Formula & Space group & Case & Theory & Result \\
\hline
BaSrMgAs$_{2}$ & No. 36 & P = 2 GPa & r2SCAN & longest Sr bond length in the first coordination shell 3.318 Å; ΔV/V$_{0}$ -4.591 % \\
SrCa$_{3}$Te$_{2}$S$_{2}$ & No. 65 & +0.75% isotropic strain within the (001) plane & r2SCAN & longest Sr bond length in the first coordination shell 3.194 Å; relative change in the (001) interplanar spacing -0.436 % \\
Ba$_{3}$Sr$_{4}$O$_{7}$ & No. 71 & uniaxial strain ∥ [001]: -3.6% & r2SCAN & longest Sr bond length in the first coordination shell 2.695 Å; strain averaged over the two transverse directions 0.969 % \\
Ra$_{2}$SrCaBr$_{8}$ & No. 12 & uniaxial strain ∥ [010]: +1% & r2SCAN & longest Sr bond length in the first coordination shell 3.298 Å \\
Sr$_{4}$ZrPb$_{3}$O$_{12}$ & No. 2 & +0.8% isotropic strain within the (010) plane & r2SCAN & longest Sr bond length in the first coordination shell 2.991 Å; relative change in the (010) interplanar spacing -0.683 % \\
SrPb$_{5}$Te$_{6}$ & No. 12 & +1.5% isotropic strain within the (010) plane & r2SCAN & longest Sr bond length in the first coordination shell 3.368 Å; relative change in the (010) interplanar spacing -1.050 % \\
SrCa5O6 & C2/m & -1% biaxial strain in the (001) plane & r2SCAN & longest Sr bond length in the first coordination shell 2.489 Å; relative change in the (001) interplanar spacing 0.596 % \\
SrCaMgPAs & No. 36 & P = 1.5 GPa & HSE06 & longest Sr bond length in the first coordination shell 3.685 Å; ΔV/V$_{0}$ -3.146 % \\
Sr$_{6}$Bi$_{3}$IBr$_{2}$ & No. 12 & +4.5% isotropic strain within the (001) plane & HSE06 & longest Sr bond length in the first coordination shell 3.613 Å; relative change in the (001) interplanar spacing -4.815 % \\
SrY$_{2}$F$_{8}$ & No. 12 & uniaxial strain ∥ [001]: -1.5% & r2SCAN & longest Sr bond length in the first coordination shell 2.828 Å; strain averaged over the two transverse directions 0.321 % \\
SrO3 & Aea2 & - & r2SCAN & longest Sr bond length in the first coordination shell 3.268 Å \\
Sr$_{2}$Mg$_{3}$O$_{5}$ & No. 71 & uniaxial strain ∥ [001]: +0.8% & r2SCAN & longest Sr bond length in the first coordination shell 2.739 Å; strain averaged over the two transverse directions -0.205 % \\
strontium peroxide (SrO$_{2}$) & No. 71 & P = 2.5 GPa & HSE06 & longest Sr bond length in the first coordination shell 2.546 Å; ΔV/V$_{0}$ -2.878 % \\
SrCaAu$_{2}$Zn & No. 44 & uniaxial strain ∥ [001]: +1% & r2SCAN & longest Sr bond length in the first coordination shell 3.927 Å; strain averaged over the two transverse directions -0.250 % \\
SrSnO3 & Cmcm & +1.6% uniaxial strain along [100] & r2SCAN & longest Sr bond length in the first coordination shell 2.649 Å; strain averaged over the two transverse directions -0.260 % \\
SrHfO3 & Cmcm & +1% biaxial strain in the (001) plane & r2SCAN & longest Sr bond length in the first coordination shell 2.781 Å; relative change in the (001) interplanar spacing -0.753 % \\
Sr$_{2}$AgAuO$_{4}$ & No. 12 & +1% isotropic strain within the (100) plane & HSE06 & longest Sr bond length in the first coordination shell 2.615 Å; relative change in the (100) interplanar spacing -0.777 % \\
strontium aluminate (SrAl$_{2}$O$_{4}$) & No. 5 & -1.5% isotropic strain within the (010) plane & r2SCAN & longest Sr bond length in the first coordination shell 2.661 Å; relative change in the (010) interplanar spacing 1.284 % \\
BaSrCdAs$_{2}$ & No. 36 & -2% isotropic strain within the (001) plane & HSE06 & longest Sr bond length in the first coordination shell 3.623 Å; relative change in the (001) interplanar spacing 2.092 % \\